DFT results

Crystal; Symmetry; System; Method; Remark; Result
elemental silicon (Si); #227; Ni on an interstitial site at the 90° Lomer dislocation, Burgers vector 1/2⟨110⟩, line along ⟨110⟩, glide plane (001), core structure: 5/7 ring, one defect per 15.4 Å of line; HSE06 on r²SCAN geometries; "the same calculation in r2SCAN missed its lab check; the crystal between the cell's cores is strongly sheared"; defect–dislocation interaction energy at defect charge q = 0, with attraction counted as positive 0.42 eV
gallium(III) arsenide (GaAs); #216; iron on the gallium sublattice at the Ga-core 90° Shockley partial dislocation, Burgers vector 1/6⟨112⟩, line along ⟨110⟩, glide plane (111), core structure: glide set, with the double-period reconstruction, one defect per 16.0 Å of line; HSE06 on r²SCAN geometries; "the same calculation in r2SCAN missed its lab check in Si; includes the potential of a charged line, which depends on the cell"; "defect–dislocation binding energy at EF = EV + 0.45 eV, positive for attraction 0.54 eV; defect–dislocation binding energy at EF = EV + 1.19 eV, positive for attraction 0.12 eV"